{"formula": "HoRuSi", "sg": "Pnma", "case": "(101) surface", "xc": "PET-MAD", "transition-state energy for splitting N2 by a learned potential, which relaxed the structures [eV]": -0.02, "adsorption energy of whole N2 by a learned potential, which relaxed the structures [eV]": -1.27, "energy of N2's fragments side by side by a learned potential, which relaxed the structures [eV]": -1.33}
{"formula": "ScAl3SiC4", "sg": "P3m1", "xc": "DFT (r2SCAN)", "shear modulus [GPa]": 149, "Young's modulus [GPa]": 351}
{"formula": "LuCuS2", "sg": "P3m1", "xc": "DFT (r2SCAN)", "shear modulus [GPa]": 40, "Young's modulus [GPa]": 103}
{"formula": "thortveitite-type magnesium pyrophosphate", "xc": "DD-r2SCANH", "excess of the least direct gap over the band gap by DD-r2SCANH [eV]": 0.27}